Crystal	Space group	System	experiment	Functional	Remark	Result
Cs2La2ZnCdSe6	Amm2	-	-	LDA	-	mean electron effective mass 0.26 electron masses
Ga2Al2As3Bi	Cmm2	-	-	r2SCAN	-	volume 24.9 Å³ per atom
hexagonal molybdenum gallium carbide (Mo2Ga2C)	P63/mmc	-	-	r2SCAN+rVV10+SOC	-	volume 14.3 Å³ per atom
monoclinic calcium lead tungsten oxide (CaPb2WO6)	C2/m	-	-	HSE06	without LO-TO splitting	highest zone-center phonon frequency 823 cm⁻¹
monoclinic CN3Ti2V2	Pm	-	-	r2SCAN	-	formation energy -1.41 eV per atom
monoclinic lanthanum zirconate	C2/m	-	La2Zr2O7 (Fd-3m): static permittivity 25 (ceramic)	PBEsol	-	static dielectric constant 12.2
tetragonal MnCoZn4 intermetallic	P4/mmm	uniaxial strain ∥ [100]: -2%	-	vdW-DF2	-	net magnetic moment 0.41 μB per atom
tetragonal As4Ga2SiZn	I-42m	(100)-plane biaxial strain: +1%	-	OFR2	-	energy relative to the unstrained cell 1.477 meV/atom; mean in-plane stress, positive in tension 1.220 GPa
tetragonal Y4LiZn intermetallic	P4/mmm	-	-	PBEsol	-	density of states within about 0.2 eV of the Fermi level 1.289 states/eV per atom; shear modulus (Hill average) 26.75 GPa; Young's modulus (Hill average) 66.58 GPa; elastic constant C11 70.59 GPa; elastic constant C12 33.55 GPa; elastic constant C13 30.54 GPa
trigonal ordered CdPbS0.5Te1.5	P3m1	lattice fixed to that of Cd2Hg2STe3	-	PET-MAD-S 1.6 (machine-learned potential)	-	lowest optical phonon at the zone centre (negative if imaginary) -28.93 cm⁻¹
tetragonal Ni7Al intermetallic	I4/mmm	(100)-plane biaxial strain: +0.75%	-	r2SCAN	-	volume 10.8 Å³ per atom
A7 antimony	-	sheared by +3.38% between the [1-100] and [0001] axes	-	optB88-vdW	-	lowest optical phonon at the zone centre (negative if imaginary) 100.6 cm⁻¹
MgZnO2	P-4m2	-1% biaxial strain in the (001) plane	-	r2SCAN	-	lattice constant a 3.198 Å; lattice constant c 9.206 Å; density 4.293 g/cm³; mean distance to the nearest neighbour 1.965 Å; shortest distance from O to its first shell of neighbours 1.957 Å; longest distance from O to its first shell of neighbours 1.979 Å
tetragonal Ni3Sn intermetallic	I4/mmm	-	-	PBEsol	without LO-TO splitting	highest zone-center phonon frequency 262 cm⁻¹
trigonal potassium lithium zinc telluride (KLiZnTe2)	P3m1	-	-	mBJ+SOC	-	mean electron effective mass 0.23 electron masses
cubic ruthenium nickel palladium phosphide (Ru4NiPd3P4)	P-43m	-	-	SevenNet-0 (machine-learned potential)	-	transverse speed of sound in a polycrystal 2.209 km/s; elastic Debye temperature 306.2 K
rhombohedral Al2As5B2In	R3m	-	-	PBEsol	-	lowest optical phonon at the zone centre (negative if imaginary) 34.96 cm⁻¹
tetragonal ordered In0.8Al0.2Sb	I-4m2	-	-	LDA	without LO-TO splitting	highest zone-center phonon frequency 310 cm⁻¹
tetragonal NSc3Si	P4/mbm	-	-	MS-B86bl	-	formation energy -1.07 eV per atom
β-Nb2C	P-31m	-	Nb2C (phase not stated): formation enthalpy -45.4 kcal/mol (298 K)	PET-OMAD-S (machine-learned potential)	-	formation energy -0.56 eV per atom
tetragonal iron manganese germanide (FeMn4Ge3)	P4/mmm	-	-	PBEsol	-	lowest optical phonon at the zone centre (negative if imaginary) 41.31 cm⁻¹
tetragonal ordered Mg0.75Cd0.25O	P4/mmm	-	-	r2SCAN+rVV10	-	calculated band gap 1.93 eV
monoclinic ordered In0.5Al0.5P0.5Sb0.5	Pm	-	-	TM	-	formation energy -0.12 eV per atom
Cu2Ni2AgAuIn4	Cm	-	-	PBEsol	-	bulk modulus 111 GPa
monoclinic AsBiCu2Sb2Sn2	C2	-	-	HSE06	-	calculated band gap 0.00 eV
tetragonal NOP	P-4	-	-	PET-OMAD-S (machine-learned potential)	-	energy relative to the I212121 structure 96.73 meV/atom
orthorhombic Ag3NiCu2Sn2 intermetallic	Amm2	-	-	PBEsol	-	density of states within about 0.2 eV of the Fermi level 0.400 states/eV per atom; shear modulus (Hill average) 31.00 GPa; Young's modulus (Hill average) 85.68 GPa; Poisson's ratio (Hill average) 0.382; longitudinal speed of sound in a polycrystal 4.069 km/s; transverse speed of sound in a polycrystal 1.779 km/s
tetragonal cesium silver bromide (CsAgBr2)	P4/nmm	-	-	PBEsol	-	lowest optical phonon at the zone centre (negative if imaginary) 23.51 cm⁻¹; mean electronic relative permittivity 3.751; long-wavelength refractive index (mean over directions) 1.937; birefringence (extraordinary less ordinary index) -0.078
La2TeS	R3m	-	-	PBEsol	-	lowest optical phonon at the zone centre (negative if imaginary) 106.8 cm⁻¹
hexagonal silver copper gallium oxide (AgCuGa2O4)	P-6m2	-	-	MACE-MPA-0 (machine-learned potential)	-	volume 12.0 Å³ per atom
hexagonal LaIrZn intermetallic	P-6m2	-	-	r2SCAN+SOC	-	volume 22.0 Å³ per atom
monoclinic P3S2TeY6	C2/m	-	-	PBEsol	without LO-TO splitting	highest zone-center phonon frequency 351 cm⁻¹